Computed values

1. bare, unpassivated NiSi(010) (space group No. 62, Pnma setting, b shortest), Cl atom (bonded to Mo, and to 2 Ni of the surface) of intact adsorbed MoCl5, surface coverage 0.89 nm⁻²: r2SCAN ΔSCF on r2SCAN+rVV10 geometries (remark: its lab check passed, but had no case like this; the thin slab distorts; the surface is metastable, as it has a lower form; partly dissociated, with a bond stretched by over 18%; at best metastable, as a reacted form is lower) core-level Cl 2p3/2 binding energy (from the Fermi level, calibrated to one measured line) 198.16 eV
2. OH- and H-passivated Si(100)-2×1 (one of each per dimer, OH lining one side of the row and H the other), Cl atom (bonded to Al; accepting an H bond from O) of intact adsorbed AlMe2Cl, surface coverage 0.85 nm⁻²: r2SCAN ΔSCF on r2SCAN+rVV10 geometries (remark: its lab check passed, but had no case like this) core-level Cl 2p3/2 binding energy (from the vacuum level of the adsorbate-free surface, calibrated to one measured line) 203.17 eV